Computed values

Within EV93, the Al2BaGe2(101) surface (I4/mmm) (16.1-Å-thick slab) is found to have a density of states N(E) averaged over approximately E_F ± 0.2 eV of 0.265 states/eV per atom.
Within HSE06 hybrid DFT, the neutral Li interstitial (Li_i) in MoHf2SnS8 (C2/m) (supercell size: 24 atoms, reference: pure elements) (remark: doubtful: it includes the strain energy of another functional's geometry) is found to have an energy of formation of -2.42 eV.
Within rVV10, a neutral vacant Ge site (Vac_Ge) (site 5 of 8) in Ge8SSe3Te4 (Pm) (supercell size: 32 atoms, reference: pure elements) is found to have an energy of formation of 1.06 eV.
Within HSEsol, the (11-20) surface of KZnSb (P-6m2) (9.0 Å film) is found to have a theoretical electronic band gap of 1.38 eV.
A neutral Ni interstitial (Ni_i) in NiPt3La4 (Pmm2) (supercell size: 32 atoms, reference: pure elements) was studied in HSE06 hybrid DFT (remark: doubtful: it includes the strain energy of another functional's geometry), where its energy of formation equals 0.53 eV.
Within HSE06 hybrid DFT, the (001) surface of Y2PdGe (P21/m) (14.5 Å film) is found to have a theoretical electronic band gap of 0.00 eV.
Within HSE06 hybrid DFT, Ca2LaYGa4SiGe3 (Cm) is found to have a cell volume per atom of 22.6 Å³ per atom.
Within GW (G0W0@PBEsol), NaCs7Te8 (Cm) is found to have a theoretical electronic band gap of 2.04 eV.
Y substituting for Sc in Sc2Ir6B (Fm-3m) (1 in 8) was studied in DFT (PBEsol), where its substitution energy E_sub equals 0.59 eV.
Within HSE06 hybrid DFT, the Be2MgN2(10-11) surface (P-3m1) (13.6-Å-thick slab) is found to have an average nearest-neighbor distance of 1.825 Å, a distance between the top and bottom atomic planes of the slab of 12.21 Å and a shortest interatomic distance of 1.679 Å.
Within HSE12s, the (010) surface of CuGaSTe (Cc) (12.0 Å film) is found to have a theoretical electronic band gap of 2.40 eV.
A neutral Ge vacancy in ZrGe2Si3N8 (Imm2) (28-atom cell) was studied in r2SCAN meta-GGA, where its average outward movement of the atoms coordinating the defect site equals 0.114 Å and its maximum atomic displacement in the host lattice equals 0.212 Å.